Calculated properties

* ScMg2Si2 in C2/m: DFT-r2SCAN ρ_calc 2.40 g/cm³, signed distance to the hull of all other phases (positive above) 237 meV atom⁻¹, cohesive energy (E_coh) 3.59 eV atom⁻¹, total DOS at the Fermi energy 0.20 per eV per atom
* TiAuP in I4/mmm: r2SCAN+rVV10 ρ_calc 8.86 g/cm³, signed distance to the hull of all other phases (positive above) 364 meV atom⁻¹, cohesive energy (E_coh) 4.62 eV atom⁻¹, total DOS at the Fermi energy 0.66 per eV per atom
* AsTeS in P-1: optB86b-vdW ρ_calc 4.80 g/cm³, total DOS at the Fermi energy 0.246 per eV per atom
* CoRhZrTe6 in P21/m: r2SCAN+rVV10 ρ_calc 7.36 g/cm³, signed distance to the hull of all other phases (positive above) 34 meV atom⁻¹, cohesive energy (E_coh) 4.08 eV atom⁻¹, total DOS at the Fermi energy 0.28 per eV per atom